Simulation summary

CH2 adsorbed on Ir(111) precovered with 7.8 CO per nm², 1.03 nm² cell by rev-vdW-DF2 (remark: the layer rearranges into a higher form than its reference, and a lower one may exist) => minimum bond length from adsorbed-species carbon to surface iridium 2.08 Å, r(C–H) within the adsorbate 1.10 Å